Simulation summary

Ta$_{6}$PdSbSe (No. 99) by rev-vdW-DF2 → total magnetic moment per atom 0.00 μB/atom
Na7O3(OH) (P4/nmm) by r2SCAN+rVV10 → total magnetic moment per atom 0.00 μB/atom
Be$_{19}$SiS$_{19}$ (No. 143) by r²SCAN → total magnetic moment per atom 0.00 μB/atom
lanthanum neodymium silver chloride (LaNd$_{3}$Ag$_{4}$Cl$_{16}$) (No. 81) by r2SCAN+rVV10 (remark: 4f moments left out) → total magnetic moment per atom 0.00 μB/atom
Sr$_{19}$SiO$_{20}$ (No. 4) by r²SCAN → total magnetic moment per atom 0.00 μB/atom
tantalum rhenium germanide (Ta$_{2}$ReGe) (No. 129) by r²SCAN → total magnetic moment per atom 0.00 μB/atom
Cu2VO4 (I41/amd) by r2SCAN+U → total magnetic moment per atom 0.14 μB/atom
AgIn$_{8}$Ga$_{7}$Al$_{16}$O$_{48}$ (No. 1) by HSE06 → total magnetic moment per atom 0.00 μB/atom
Sc$_{4}$ON$_{3}$ (No. 221) by r²SCAN → total magnetic moment per atom 0.00 μB/atom
lithium lanthanum oxide (LiLa$_{2}$O$_{2}$) (No. 139) by r²SCAN → total magnetic moment per atom 0.00 μB/atom
GeO2 (I-43m) by HSE06 → total magnetic moment per atom 0.00 μB/atom
CdGeO$_{3}$ (No. 15) by HSE06 → total magnetic moment per atom 0.00 μB/atom
rubidium sodium ruthenium bromide (Rb$_{2}$NaRuBr$_{6}$) (No. 14) by r2SCAN+rVV10 → total magnetic moment per atom 0.05 μB/atom
ordered NaAgGa$_{0.5}$Al$_{1.5}$O$_{4}$ (No. 1) by HSE06 → total magnetic moment per atom 0.00 μB/atom
iron chromium vanadium oxide (Fe$_{2}$CrV$_{3}$O$_{12}$) (No. 2) by r2SCAN+U → total magnetic moment per atom 0.00 μB/atom
CdZnSeS (Pca21) by r2SCAN+rVV10 → total magnetic moment per atom 0.00 μB/atom